DFT results

Sc3Hf2Cu3 (space group Immm); r²SCAN; Fermi-level density of states 0.91 per eV per atom
Y3In2Al2 (space group C2/m); r²SCAN; number of electrons in occupied 4d states per Y atom 2.1; occupied Y 4d band centre relative to EF -1.68 eV; number of electrons in occupied 5s states per In atom 1.1; occupied In 5s band centre relative to EF -5.74 eV; number of electrons in occupied 5p states per In atom 2.3; occupied In 5p band centre relative to EF -2.02 eV
orthorhombic MnCo2 (space group Cmmm); r²SCAN; avg. Bader vol. (Mn) 10.8 Å3; avg. Bader vol. (Co) 12.0 Å3
monoclinic KFeCr2O8 (space group C2/m); r2SCAN+U shifted to the HSE06 gap; long-wavelength refractive index 2.09; optical permittivity ε_opt 4.35; index of refraction at 589 nm 2.21; Δn(λ → ∞) 0.054; birefringence value (Δn) at λ = 589 nm 0.081; Abbe coefficient 10
tetragonal ZrPt9Sb2 (space group P4/mmm); r²SCAN; number of electrons in occupied 5p states per Sb atom 3.1; occupied Sb 5p band centre relative to EF -5.17 eV
NiPdPtAl (space group Pmmm); r²SCAN; volume dependence of the magnetic moment, ∂ln m/∂ln V 0.85; hydrostatic bulk modulus 206 GPa
tetragonal LaOI (space group P4/nmm); r2SCAN+rVV10; me* (DOS) 1.2 mₑ; effective conduction band density of states (300 K) 3.1e+19 per cm³; gap to the next-higher conduction band 0.41 eV; effective mass (holes) 1.1 mₑ; hole density-of-states effective mass 2.7 mₑ; effective density of states at the valence band edge at room temperature 1.1e+20 per cm³
monoclinic LiNbSiO5 (space group C2/c); r²SCAN; me* (DOS) 3.2 mₑ; effective conduction band density of states (300 K) 1.4e+20 per cm³; gap to the next-higher conduction band 0.22 eV; effective mass (holes) 3.2 mₑ; hole density-of-states effective mass 7.9 mₑ; effective density of states at the valence band edge at room temperature 5.6e+20 per cm³
monoclinic Ca2Ni3O8 (space group C2/m); r2SCAN+U; calculated band gap Eg 1.15 eV
orthorhombic Te2SO7 (space group Pmn2_1); r2SCAN+rVV10; C11 82.9 GPa; C12 43.7 GPa; C13 23.3 GPa; C22 58.7 GPa; C23 15.6 GPa; C33 56.7 GPa
NaInP2S6 (space group Fdd2); r2SCAN+rVV10; me* (DOS) 1.7 mₑ; effective conduction band density of states (300 K) 5.7e+19 per cm³; gap to the next-higher conduction band 0.33 eV; effective mass (holes) 5.0 mₑ; hole density-of-states effective mass 7.7 mₑ; effective density of states at the valence band edge at room temperature 5.3e+20 per cm³
tetragonal La2Rh5SnB2 (space group P4/mbm); r²SCAN; minimum Rh–B interatomic distance 2.27 angstrom; minimum La–B interatomic distance 2.83 angstrom; minimum Rh–Sn interatomic distance 2.88 angstrom
tetragonal Ti5WAl4 (space group P4/mmm); r²SCAN; Fermi-level density of states 0.52 per eV per atom
orthorhombic Nd2Cu2Cd (space group Cmmm); r²SCAN; copper electric field gradient (Vzz) 5.49 ×10²¹ V/m²; copper electric field gradient (EFG) asymmetry parameter 0.13; absolute value of the nuclear quadrupole coupling constant of copper 29.2 MHz; max. NQR freq. (Cu) 14.6 MHz; cadmium electric field gradient (Vzz) -8.54 ×10²¹ V/m²; cadmium electric field gradient (EFG) asymmetry parameter 0.71
tetragonal CoF2 (space group P4_2/mnm); r2SCAN+U; number of electrons in occupied 3d states per Co atom 7.1; occupied Co 3d band center relative to the valence band maximum -2.16 eV; number of electrons in occupied 2p states per F atom 5.7; occupied F 2p band center relative to the valence band maximum -4.24 eV
orthorhombic La4Te3S (space group Cmmm); r2SCAN+rVV10; 5d-projected local density of states at the Fermi level per eV per lanthanum atom 0.61; 4f-projected local density of states at the Fermi level per eV per lanthanum atom 0.13; 5s-projected local density of states at the Fermi level per eV per tellurium atom 0.003; 5p-projected local density of states at the Fermi level per eV per tellurium atom 0.050; 3p-projected local density of states at the Fermi level per eV per sulfur atom 0.029